Calculated properties

HSE06 hybrid DFT predicts that the (100) surface of InAl4PSb4 (space group I-4) (19.2 Å film) has a calculated lowest direct bandgap of 1.262 eV.

HISS+SOC predicts that a 2D sheet of ordered GaTe0.5S0.5 (space group P63mc, No. 186) (4-layer slab) has a calculated lowest direct bandgap of 0.158 eV.

HISS gives the (100) Hg2SnSiAs4 surface (space group I-4, No. 82) (15.0-Å-thick slab) a calculated lowest direct bandgap of 1.242 eV.

r2SCAN meta-GGA gives the (100) MgCu2GeSe4 surface (space group I-42m, No. 121) (11.4-Å-thick slab) a calculated lowest direct bandgap of 0.749 eV.

HSE06 hybrid DFT predicts that the (100) Pd2TeSe2S surface (space group P21, No. 4) (6.1-Å-thick slab) has a calculated lowest direct bandgap of 1.560 eV.

HSE12s gives the (110) Ag3Zn2F8 surface (space group C2/m, No. 12) (11.1-Å-thick slab) a calculated lowest direct bandgap of 0.195 eV.

HSE12s predicts that the (010) BeCdSe2 surface (space group Pna21, No. 33) (11.9-Å-thick slab) has a calculated lowest direct bandgap of 3.221 eV.

HSE12 predicts that the (110) surface of rock-salt GaN (space group Fm-3m) (10.5 Å film) has a calculated lowest direct bandgap of 1.176 eV. In the lab, bulk GaN (2H, P63mc) shows a band gap of 3.44 eV (direct).

HISS predicts that the (001) surface of HfTi2GeO8 (space group Immm) (9.8 Å film) has a calculated lowest direct bandgap of 3.860 eV.

HSEsol predicts that the (001) calcium peroxide surface (space group Immm, No. 71) (9.1-Å-thick slab) has a calculated lowest direct bandgap of 4.082 eV.

PBEsol+D3 gives strontium nitride hydride (space group R-3m, No. 166) a calculated lowest direct bandgap of 1.782 eV.

r2SCAN+rVV10 gives a 2D sheet of HPbOI (space group C2/m, No. 12) (3-layer slab) a calculated lowest direct bandgap of 2.579 eV.

DFT (PBEsol) predicts that the (100) In3Ga2AsSb4 surface (space group Imm2, No. 44) (8.9-Å-thick slab) has a calculated lowest direct bandgap of 0.497 eV.

HSE06+D3 gives a 2D sheet of ordered MoS1.5Se0.5 (space group Pmc21, No. 26) (1-layer slab) a calculated lowest direct bandgap of 2.236 eV.

HSE06 hybrid DFT gives the (11-20) MgBeZn2Te4 surface (space group P3m1, No. 156) (6.4-Å-thick slab) a calculated lowest direct bandgap of 2.829 eV.

r2SCAN+rVV10 gives Cs2AgCuO4 (space group Amm2, No. 38) a calculated lowest direct bandgap of 1.678 eV.

HSE06@PBE gives the (101) scheelite-type sodium perrhenate surface (9.8-Å-thick slab) a calculated lowest direct bandgap of 5.427 eV.

HSEsol predicts that the (110) ordered K0.2Na0.8I surface (space group I4/mmm, No. 139) (9.8-Å-thick slab) has a calculated lowest direct bandgap of 4.637 eV.

HSE06 hybrid DFT predicts that the (110) Fr2TlAlF6 surface (space group Fm-3m, No. 225) (9.6-Å-thick slab) has a calculated lowest direct bandgap of 5.450 eV.

r2SCAN+D4 gives InSb3STe5 (space group Cm, No. 8) a calculated lowest direct bandgap of 0.600 eV.

HSE06 hybrid DFT gives the (100) surface of HfTiS4 (space group P21) (11.6 Å film) a calculated lowest direct bandgap of 1.349 eV.

HSE06 hybrid DFT gives the (101) ordered Rb2S0.5Se0.5 surface (space group P4/mmm, No. 123) (4.5-Å-thick slab) a calculated lowest direct bandgap of 2.350 eV.

GW (G0W0 from PBE) predicts that ordered RbCl0.8I0.2 (space group C2/m, No. 12) has a calculated lowest direct bandgap of 6.109 eV.

HSEsol predicts that InSnTe (space group R-3m) has a calculated lowest direct bandgap of 0.177 eV.

HSEsol gives a (001) slab of CaMgF4 (around 8 Å in thickness, indices relative to the ordered structure's axes) a calculated lowest direct bandgap of 8.034 eV.

HISS gives the (100) ZrTi2GeO8 surface (space group Cmm2, No. 35) (9.7-Å-thick slab) a calculated lowest direct bandgap of 3.715 eV.

HISS gives Pb3Sn2S3Se2 (space group I4mm, No. 107) a calculated lowest direct bandgap of 0.524 eV.

HSE06 hybrid DFT predicts that a 2D sheet of ilmenite-type SnTiO3 (space group R-3, No. 148) (2-layer slab) has a calculated lowest direct bandgap of 2.654 eV.

r2SCAN meta-GGA predicts that the (11-20) ordered YP0.8Sb0.2 surface (space group R-3m, No. 166) (4.0-Å-thick slab) has a calculated lowest direct bandgap of 1.168 eV.

DFT (PBEsol) predicts that the (110) RbAg3Se2 surface (space group C2/m, No. 12) (8.3-Å-thick slab) has a calculated lowest direct bandgap of 1.320 eV.

HSE12 gives the (010) surface of In3Al2P4As (space group Imm2) (8.1 Å film) a calculated lowest direct bandgap of 2.381 eV.

HISS+SOC predicts that a 2D sheet of Te2Se (space group P63mc, No. 186) (2-layer slab) has a calculated lowest direct bandgap of 0.886 eV and a hole conductivity effective mass (directional harmonic mean) of 1.481 m_0.